BaPbCl4 (barium lead chloride) (space group #11) | r2SCAN+rVV10 | static permittivity: 23.9